Calculated properties

LaAuN in P4/nmm | PET-OMat-S (machine-learned potential) (remark: without LO-TO splitting) | highest phonon wavenumber at q = 0 (without LO–TO splitting) 404 1/cm
Ir2CuZn in P4mm, (110) slab, 3.8 Å thick layer | PBEsol | DOS near E_F (about ±0.2 eV) 1.325 states/eV per atom
Ti3MoPt in Cmcm, (001) slab, 8.8 Å thick layer | r2SCAN | work function 4.44 eV
Ni5Si2 in Cccm, neutral Vac_Ni (12-fold site), supercell of 28 atoms, under silicon-rich conditions | HSE06 (remark: doubtful: it includes the strain energy of another functional's geometry) | formation enthalpy 0.56 eV
chalcopyrite CdGeAs2 in I-42d, Ca_Cd, on 1 of 10 sublattice sites | PBEsol | ΔE_sub -1.05 eV
AuCuIn4 in P4/mmm, (101) slab, 7.4 Å thick layer | EV93 (remark: doubtful) | DOS near E_F (about ±0.2 eV) 0.489 states/eV per atom
CaPtP in Pmc21, (110) slab, 7.7 Å thick layer | PET-OMat-S (machine-learned potential) | E_surf 1.05 J/m^2
NbW3S4Te4 in Pm, Fe_W (next to 1 S), on 1 of 6 sublattice sites | r2SCAN+rVV10 | DOS near E_F (about ±0.4 eV) 0.308 states/eV per atom | spin polarisation of the electronic states near the Fermi level 18.81 % | net spin magnetisation per cell 1.548 μB | maximum local spin moment 2.497 μB
monoclinic ZnP2 | PBEsol | formation energy -0.24 eV per atom [measured: ZnP2 (phase not stated): formation enthalpy -24.3 kcal/mol (298 K)]
GeSi3C in R-3m, (11-20) slab, 3.6 Å thick layer | HSE06 | calculated band gap 0.00 eV
ZrNb3C3 in R3m, (11-20) slab, 4.7 Å thick layer | HISS | work function 3.37 eV
Hf4Te7S in P3m1 | r2SCAN+D3(BJ) | average volume per atom 30.1 Å^3/atom